First-principles data

With HISS, we obtain for potassium sodium bismuth bromide (KNa2BiBr6) [R3] (+0.8% equibiaxial strain in (0001)) a calculated minimum direct energy gap of 4.899 eV, an E(ε) − E(0) of 0.324 meV/atom and a mean biaxial stress (tension positive) of 0.188 GPa.
Calculations on indium aluminum phosphide (InAl2P3) [I-4m2] with r2SCAN yield a Debye temperature (elastic) of 438.3 K.
With MVS, we obtain for CsCl-type CoSi a calculated band gap of 0.0 eV.
With r2SCAN, we obtain for Cu2InSbO6 [R3] a largest on-site spin moment of 0.729 μ_B.
With r2SCAN, we obtain for In3SbAs2 [I-4m2] a lowest optical-branch frequency at the BZ center (negative for an imaginary mode) of 43.64 cm^-1, a lattice thermal conductivity (κ_xx + κ_yy + κ_zz)/3 at room temperature of 12.96 W/(m·K), a κ_lat ⊥ c at room temperature of 14.05 W/(m·K), a c-axis lattice thermal conductivity at room temperature of 10.79 W/(m·K) and an average lattice thermal conductivity of the isotopically pure crystal at room temperature of 13.00 W/(m·K).
Calculations on Al3As2Sb [P3m1] with r2SCAN yield a lowest optical-branch frequency at the BZ center (negative for an imaginary mode) of 57.47 cm^-1, a lattice thermal conductivity (κ_xx + κ_yy + κ_zz)/3 at room temperature of 47.42 W/(m·K), a κ_lat ⊥ c at room temperature of 53.62 W/(m·K), a c-axis lattice thermal conductivity at room temperature of 35.03 W/(m·K) and an average lattice thermal conductivity of the isotopically pure crystal at room temperature of 48.30 W/(m·K).
Calculations on MoSeTe [P-3m1] with optB88-vdW yield a density of states within about 0.2 eV of the Fermi energy of 0.466 states/eV per atom.
With N12-SX, we obtain for the Sc-Fe-Ru-In compound Sc2FeRuIn2 [Amm2] a calculated minimum direct energy gap of 0.956 eV.
With OFR2, we obtain for the Zr-Co-In compound Zr6CoIn2 [P-62m] a density of states within about 0.2 eV of the Fermi energy of 1.293 states/eV per atom.
Calculations on Li2Ca2BrCl5 [P1] with MACE-MPA-0 (machine-learned potential) (remark: without LO-TO splitting) yield a top zone-centre optical mode of 299 cm^-1.
With r2SCAN, we obtain for CdTl2SiSe4 [I-42m] a m_e* of 0.40 m0.
With r2SCAN, we obtain for W2C [P-31m] an electron-phonon resistivity at 300 K of 47 uOhm cm. In experiments on W2C (β), the resistivity is 81 μΩ cm (293 K).
With PBEsol, we obtain for Rb3TeF [Pm-3m] a static relative permittivity of 10.
Calculations on the Mn-Ir-Ga compound MnIr2Ga [P4/mmm] with SevenNet-0 (machine-learned potential) (remark: doubtful: it relaxed to a cell whose proportions differ from the given one's by over 8%) yield a mean atomic volume of 14 Å³ per atom.
With HSE06, we obtain for double perovskite NaLa2TaO6 (-0.8% equibiaxial strain in (010)) a mean atomic volume of 14 Å³ per atom.
With PBEsol, we obtain for the Sr-Al compound SrAl [Cmcm] a mean atomic volume of 33 Å³ per atom.
Calculations on SrCaNBr [P6_3mc] (in the unit cell of SrCaNI) with evGW0@r2SCAN yield a calculated band gap of 3.1 eV.
Calculations on the Hf-Ti-Zn compound HfTiZn [P4/nmm] with HSE06 (remark: doubtful: it relaxed to a cell whose proportions differ from the given one's by over 8%) yield a lowest optical-branch frequency at the BZ center (negative for an imaginary mode) of 64.01 cm^-1.
With AM05, we obtain for the Sc-Y-Ag compound ScY3Ag2 [P4/mmm] (in the unit cell of LaY3Ag2) a calculated band gap of 0.0 eV.
With r2SCAN, we obtain for Cu2CdSiSeTe3 [Cm] (ε = -3% along [100], all other strain components zero) (remark: without LO-TO splitting) a top zone-centre optical mode of 382 cm^-1.
Calculations on Ca2BiSb2 [Immm] (-2.4% biaxial strain in the (100) plane) with rev-vdW-DF2 (remark: without LO-TO splitting) yield a top zone-centre optical mode of 192 cm^-1.
With HSE06+D3(BJ), we obtain for InSe3 [P1] a polycrystalline shear modulus in the Voigt-Reuss-Hill approximation of 11.33 GPa, a Young's modulus (Voigt–Reuss–Hill average) of 29.35 GPa and a Poisson's ratio (Voigt–Reuss–Hill average) of 0.295.
With r2SCAN, we obtain for the Ni-Au-Ag compound Ni2AuAg3 [P4/mmm] a formation energy from the elements of 0.2 eV atom⁻¹.
Calculations on AgIn2AsSe2 [I-4m2] with PET-OMAD-S (machine-learned potential) yield a C44 of 24.21 GPa, a Poisson's ratio (Voigt–Reuss–Hill average) of 0.350, a polycrystalline P-wave velocity of 3.618 km s⁻¹, an aggregate shear-wave velocity V_S of 1.738 km s⁻¹ and a Debye temperature (elastic) of 192.4 K.
With r2SCAN, we obtain for the Sc-Ir-Rh compound ScIrRh6 [Fm-3m] an EPC constant λ of 0.368 and an electron MFP at room temperature of 7.820 nm.
With BLYP, we obtain for Ga3SbN3As [P3m1] (in the unit cell of Ga3AlN3As) a density of states within about 0.2 eV of the Fermi energy of 0.143 states/eV per atom.
Calculations on In5P4As [R3m] with PBEsol yield a bulk elastic modulus of 64 GPa.
With PBEsol, we obtain for Cd7S2Se2Te3 [R3m] a formation energy from the elements of -0.5 eV atom⁻¹.
Calculations on cadmium tin telluride (Cd4SnTe5) [R-3m] with PBEsol yield a formation energy from the elements of -0.3 eV atom⁻¹.
With revTPSS, we obtain for the Ti-Ru compound Ti5Ru [P4/mmm] a calculated band gap of 0.0 eV.
Calculations on rubidium molybdenum fluoride (RbMoF6) [R-3] with LDA yield a density of states within about 0.2 eV of the Fermi energy of 0.971 states/eV per atom, a spin polarization near the Fermi level of 99.83 % and a largest on-site spin moment of 0.789 μ_B.
With HSE06, we obtain for potassium gallium oxide (KGaO2) [P6_3/mmc] (remark: doubtful: it includes the strain energy of another functional's geometry) a formation energy from the elements of -1.7 eV atom⁻¹.